Pd2PtLi (P4/mmm, no. 123) | PET-OMat-S (machine-learned potential) (remark: without LO-TO splitting) | highest zone-center phonon frequency: 362 cm-1
CoNbNO (P4/nmm, no. 129) | HSE06 (remark: without LO-TO splitting) | highest zone-center phonon frequency: 728 cm-1
Fe7Si (I4/mmm, no. 139) | LDA (remark: without LO-TO splitting) | highest zone-center phonon frequency: 367 cm-1
tantalum dioxide (I41/a, no. 88), +1.5% shear, axes [110] and [001] | r²SCAN (remark: without LO-TO splitting) | highest zone-center phonon frequency: 791 cm-1
Mo2CaBaO8 (I-4, no. 82) | SevenNet-l3i5 (machine-learned potential) (remark: without LO-TO splitting) | highest zone-center phonon frequency: 854 cm-1
Pb2LiKS3 (Cm, no. 8) | r²SCAN (remark: without LO-TO splitting) | highest zone-center phonon frequency: 392 cm-1
Pd3CuSn2Sb6 (R-3) | MACE-MPA-0 (machine-learned potential) (remark: without LO-TO splitting) | highest zone-center phonon frequency: 175 cm-1
V3NbMn2 (P4/mmm) | SevenNet-l3i5 (machine-learned potential) (remark: without LO-TO splitting) | highest zone-center phonon frequency: 274 cm-1
Zn4PdSc5 (P4/mmm, no. 123) | PET-OMAD-S (machine-learned potential) (remark: without LO-TO splitting) | highest zone-center phonon frequency: 240 cm-1
Si4Ge3Sn (Pmm2, no. 25) | GFN1-xTB (tight binding) (remark: without LO-TO splitting) | highest zone-center phonon frequency: 354 cm-1
HfSnBr6 (C2/m, no. 12) | vdW-DF (remark: without LO-TO splitting) | highest zone-center phonon frequency: 191 cm-1
Fe7Mn (Fm-3m, no. 225) | SevenNet-l3i5 (machine-learned potential) (remark: without LO-TO splitting) | highest zone-center phonon frequency: 170 cm-1
RuCu3F7 (Cm, no. 8) | PBEsol (remark: without LO-TO splitting) | highest zone-center phonon frequency: 508 cm-1
AuNi2Te6 (P-31m, no. 162) | HSE06 (remark: without LO-TO splitting) | highest zone-center phonon frequency: 224 cm-1
Ba3Fe2PbO9 (P-3m1) | PBEsol (remark: not the ground state; without LO-TO splitting) | highest zone-center phonon frequency: 511 cm-1
Ba2ZnAsBi (Cmc21) | MACE-MPA-0 (machine-learned potential) (remark: without LO-TO splitting) | highest zone-center phonon frequency: 165 cm-1
VNb3S8 (P-6m2, no. 187) | rVV10 (remark: without LO-TO splitting) | highest zone-center phonon frequency: 388 cm-1
In2ZnGeAs4 (I-42m, no. 121) | PBEsol (remark: without LO-TO splitting) | highest zone-center phonon frequency: 248 cm-1
PdMoNb6 (I4/mmm, no. 139) | MACE-MPA-0 (machine-learned potential) (remark: without LO-TO splitting) | highest zone-center phonon frequency: 224 cm-1
LaMgNO (Pca21, no. 29) | SevenNet-0 (machine-learned potential) (remark: without LO-TO splitting) | highest zone-center phonon frequency: 548 cm-1
ZnAl5Ag12 (P-62m, no. 189) | MACE-MPA-0 (machine-learned potential) (remark: without LO-TO splitting) | highest zone-center phonon frequency: 244 cm-1
SnRuLa3 (Pm-3m, no. 221) | vdW-DF-cx (remark: without LO-TO splitting) | highest zone-center phonon frequency: 139 cm-1
C3S8 (P-1, no. 2), at p = 1 GPa | rVV10 (remark: without LO-TO splitting) | highest zone-center phonon frequency: 1396 cm-1
Au3Mo (R-3m, no. 166) | MACE-MPA-0 (machine-learned potential) (remark: without LO-TO splitting) | highest zone-center phonon frequency: 162 cm-1